Simulation summary

Q: What does HSE06 give for MnRh2Pb4 (P4/mmm, tetragonal) (remark: not the ground state)?
A: The density of states within about 0.4 eV of the Fermi level is 0.491 states/eV per atom, the highest zone-centre vibration of the computed cell is 156.3 cm⁻¹ and the largest spin moment on one atom is 4.518 μB.

Q: What does PBEsol give for NpSn3 (Pm-3m) (+3% biaxial strain in the (001) plane)?
A: The density of states within about 0.4 eV of the Fermi level is 1.699 states/eV per atom, the largest spin moment on one atom is 3.845 μB, the energy relative to the unstrained cell is 13.42 meV/atom and the mean in-plane stress, positive in tension is 2.751 GPa.
Measurements on unstrained NpSn3 (AuCu3 type, Pm-3m) find an ordered moment of 0.29 μB (for Np, from Mössbauer effect, not neutrons).

Q: What does WC give for SrFeAlSe4 (P4/nbm, tetragonal) (at 2 GPa)?
A: The density of states within about 0.4 eV of the Fermi level is 0.435 states/eV per atom, the spin polarisation near the Fermi level is -10.89 % and the largest spin moment on one atom is 3.250 μB.

Task: estimate the PBEsol result for Cr2MoVN4 (P3m1, trigonal) (ordered P3m1 structure with 9% unlike-atom pairs).
Answer: density of states within about 0.4 eV of the Fermi level 0.570 states/eV per atom and energy relative to the P-6m2 order with 18% unlike pairs 19.20 meV/atom